Simulation summary

## Mg₂Mn₃AlSe₈ in R3̄m, Ga_{Mg}, 1 in 4
vdW-DF-cx results
remark: doubtful: it includes the strain energy of another functional's geometry
substitution energy E_sub: 1.3 eV

## BiSbSe₃ in R3m, Pb_{Sb}, 1 in 7
PBE+D3(BJ) results
substitution energy E_sub: -0.1 eV

## FeCoNi in Imm2, (010) surface, 5.3 Å film
GGA-PBE results
D(E) averaged from about 0.2 eV below to about 0.2 eV above E_F: 1.192 states/eV per atom
spin polarization near E_F: -71.85 %
maximum local spin moment: 2.955 μB

## rhombohedral graphite (carbon) in R3̄m, two-dimensional (2D) nanosheet, 5 layers
rSCAN results
computed electronic band gap: 0.0 eV
expt.: C (graphene): band gap = 0.5 eV (monolayer, film, epitaxial layer periodically bonded to SiC substrate, grown at 1360 C; not free-standing graphene, angle-resolved photoemission)

## Sb₃As₅ in R3m
LAK results
remark: doubtful: it includes the strain energy of another functional's geometry
mixing enthalpy (reference states: Sb and As, both in space group R3̄m): 12.84 meV per atom

## YSc₆N₇ in R3̄m
DFT-LDA results
remark: doubtful: it includes the strain energy of another functional's geometry
formation energy per atom: -2.2 eV atom⁻¹

## (0 0 1) HfVO₄ surface in P2₁/c, 10.2 Å film
GGA-PBEsol results
mean nearest-neighbour (NN) spacing: 1.879 Å
geometric slab thickness excluding atomic radii: 9.060 Å
minimum atomic pair distance r_min: 1.734 Å

## (0001) alpha-titanium surface, 15.8 Å film
DFT-LDA results
work function Φ: 4.7 eV
expt.: work function = 4.45 eV (hcp, (0001) face)

## SnPbGe₂ in Pm
PET-MAD-S 1.6 (machine-learned potential) results
volume per atom: 30 Å³/atom

## (0 1 0) PtNiGeSi surface in Pmc2₁, 17.7 Å film
GGA-PBEsol results
surface energy: 2.0 J m⁻²

## L12 AlCu₃ in Pm3̄m
GGA-PBEsol results
volume per atom: 12 Å³/atom

## Th3Co3SnPb2 in Amm2
AM05 results
remark: doubtful: it includes the strain energy of another functional's geometry
formation energy per atom: -0.4 eV atom⁻¹